PBEsol predicts that CrPAs [C2/m] has a shortest interatomic distance d_min of 2.263 Å.
PBEsol gives the (100) CsKH2F4 surface [I422] (11.9 Å slab) (remark: doubtful: the cells may differ in a second way, such as a distortion that only some of them made, so their differences needn't come from the stated change) a shortest interatomic distance d_min of 1.100 Å.
PBEsol gives In6Sn [C2/m] a shortest interatomic distance d_min of 3.190 Å.
PBE gives Nb2Se3 [P21/m] a shortest interatomic distance d_min of 2.528 Å.
PBE predicts that YSc5N6 [C2/m] has a shortest interatomic distance d_min of 2.195 Å.
PBE gives TiGeSi [P2/c] a shortest interatomic distance d_min of 2.513 Å.
PBEsol predicts that the (110) surface of CdO [F-43m] (5.4 Å film) (remark: doubtful) has a shortest interatomic distance d_min of 2.064 Å.
LDA predicts that the (100) HInO2 surface [Pmn21] (4.9 Å slab) (remark: doubtful) has a shortest interatomic distance d_min of 1.089 Å.
PBEsol gives RuCoSi2 [P21] a shortest interatomic distance d_min of 2.312 Å.
PBEsol predicts that BaPCl [Cc] has a shortest interatomic distance d_min of 2.255 Å.
PBE gives ordered GeS0.2Te0.8 [Cm] a shortest interatomic distance d_min of 2.484 Å.
PBE predicts that In3Ga2As5 [Cm] has a shortest interatomic distance d_min of 2.488 Å.
PBE gives AgAlSeTe [Cc] a shortest interatomic distance d_min of 2.440 Å.
PBEsol gives Ga4AlPAs4 [Cm] a shortest interatomic distance d_min of 2.362 Å.
PBEsol predicts that MgCdZnO3 [Cm] has a shortest interatomic distance d_min of 1.962 Å.
LDA gives the (110) surface of cubic K3Sb [Fm-3m] (11.6 Å film) (remark: doubtful: the cells may differ in a second way, such as a distortion that only some of them made, so their differences needn't come from the stated change) a shortest interatomic distance d_min of 3.361 Å.
PBEsol gives monoclinic bismuth oxide a shortest interatomic distance d_min of 2.158 Å.
PBEsol gives Y2HfSiO7 [Cm] a shortest interatomic distance d_min of 1.635 Å.
PBEsol predicts that CoNi2Al3 [P21/m] has a shortest interatomic distance d_min of 2.447 Å.
PBE gives Hf2WTiC4 [C2/m] a shortest interatomic distance d_min of 2.190 Å.
PBEsol gives monoclinic yttrium niobate a shortest interatomic distance d_min of 1.855 Å.
PBE gives Ti6CN5 [C2/m] a shortest interatomic distance d_min of 2.109 Å.
PBE predicts that PtPdSi2 [P21/m] has a shortest interatomic distance d_min of 2.447 Å.
PBE predicts that Pb2Be2MgS5 [C2/m] has a shortest interatomic distance d_min of 1.978 Å.